Calculations on TiNbC2 [Pmm2] with MS-PBEl yield a cell volume per atom of 11.3 Å^3/atom.
Calculations on In2Sc3N5 [C2/m] with r2SCAN meta-GGA (remark: without LO-TO splitting) yield a highest optical phonon frequency at Γ of 598 cm⁻¹.
Calculations on AgSbAsF$_{12}$ [P1] with r2SCAN+D3(BJ) yield a crystal density of 4.347 g/cc, a ⟨d$_{NN}$⟩ of 1.839 Å, a unit-cell parameter b of 5.327 Å, a lattice constant c of 8.499 Å, an average distance d$_{avg}$ from Sb to the 6 nearest atoms of 1.904 Å and an average distance d$_{avg}$ from As to the 6 nearest atoms of 1.751 Å.
With evGW0@r2SCAN, we obtain for KInCl$_{3}$ [R3] ((0001) biaxial strain, ε = +0.5%) a calculated VBM–CBM gap of 4.57 eV.
With HSE06 hybrid DFT, we obtain for KLi2BiS4 [I-42m] an elastic stiffness coefficient c$_{33}$ of 24.28 GPa, an elastic stiffness coefficient c$_{44}$ of 14.48 GPa, a polycrystalline Poisson's ratio ν (Hill average) of 0.276, a longitudinal sound velocity v$_{l}$ (polycrystalline) of 3.590 km s⁻¹, a v$_{t}$ (polycrystal) of 1.996 km s⁻¹ and a θ$_{D}$^el of 226.4 K.
Calculations on Cd$_{8}$S$_{3}$SeTe$_{4}$ [P3m1] with LC-ωPBE yield a calculated VBM–CBM gap of 5.55 eV.
Calculations on Pb$_{3}$GeTe$_{8}$ [P422] with r2SCAN+SOC yield an average DOS within approximately ±0.4 eV of the Fermi level of 0.182 states/eV per atom.
With TM, we obtain for MgAlGaSnAs$_{4}$ [I$\bar{4}$] a calculated VBM–CBM gap of 1.12 eV.